Simulation summary

## TaNb2 (Fd-3m)
r²SCAN results
average nearest-neighbor distance: 2.853 Å
a-axis length: 7.630 Å
mean separation ⟨d⟩ between niobium and its 6 closest neighbors: 2.698 Å

## hexagonal MoTe4V (#187), ε = -4.5% along [1-100], all other strain components zero
r2SCAN+rVV10 results
average nearest-neighbor distance: 2.676 Å
shortest Te nearest-neighbour distance: 2.660 Å
longest Te–X distance (X = first-shell neighbor): 2.720 Å